| crystal | system | method | remark | result |
|---|---|---|---|---|
| clean Al(111) | O atom (bonded to Ru, and to Al of the surface; one of 3 alike) of intact adsorbed RuO4, coverage 0.91 per nm² | RPBE ΔSCF on r²SCAN+rVV10 geometries | its lab check passed, but had no case like this; at best metastable, as a reacted form is lower | binding energy of the O 1s photoemission line (zero at the Fermi level, calibrated using one measured line) 529.49 eV |
| α-cristobalite SiO2(101) with 4.9 Q3 silanols (single Si-OH) per nm² | reaction O-Co(iPr-amd)* + H2O + H2O → O-Co(OH)* + HiPr-amd + H2O (co-reactant's ligand exchange; following O-H* + Co(iPr-amd)2 → O-Co(iPr-amd)* + HiPr-amd; the grafted Co is bonded to one O and one OH of the surface; iPr-amd = N,N'-diisopropylacetamidinato), 1.63 nm² cell | transition-state theory on r²SCAN+rVV10 | this method missed its lab check on barriers; the products lie above the transition state; the reference surface isn't in its lowest form; the reference surface relaxed to a lower form | log k (base 10, s⁻¹) referenced to the adsorbed state, T = 100 °C 11.0; log k (base 10, s⁻¹) referenced to the adsorbed state, T = 200 °C 11.2; log k (base 10, s⁻¹) referenced to the adsorbed state, T = 300 °C 11.3; log k (base 10, s⁻¹) referenced to the adsorbed state, T = 400 °C 11.4 |
| otherwise clean InP(110) | reaction Cl* + H* → HCl(g) (recombinative desorption) at two bonded surface atoms (In-Cl and P-H), 1.47 nm² cell | RPBE//r²SCAN+rVV10 | r2SCAN+rVV10 missed its lab check on barriers | E_act 1.25 eV; activation energy of the reverse reaction starting from the adsorbed products 0.22 eV; effective energy barrier including the desorption step (largest climb from any state to any later state) 1.25 eV |
| amorphous In-Ga oxide (In:Ga = 1:1) | O atom (bonded to 1 In and 2 Ga; 2.84 Å from the defect) at an O vacancy holding one H (charge -1; as H on metal; the missing O was bonded to 3 In and 1 Ga; nearest metals Ga at 1.7 Å, In at 2.0 Å, In at 2.4 Å, In at 2.7 Å and In at 2.9 Å) | LAK on r²SCAN geometries | such values missed their lab check; a learned potential made the glass; the structure isn't a minimum in HSE06; it may ionize in a larger cell; metals trap two of the electrons, and in HSE06 such forms are almost never as stable as charge +1 | ¹⁷O quadrupolar coupling constant C_Q 4.05 MHz |